{"compound": "polar orthorhombic (Pca21) Hf0.5Zr0.5O2 with Ce on 12.5% of the cation sites", "system": "clamped to the polar phase's (111) plane at -2% biaxial strain, in its own lowest orientation, one quasi-random Hf14Zr14Ce4O64 cell", "method": "r²SCAN", "remark": "not checked against measurements", "shortest axis of the pseudocubic unit cell [angstrom]": 5.086, "second-longest pseudocubic lattice parameter [angstrom]": 5.112, "longest pseudocubic lattice parameter [angstrom]": 5.253}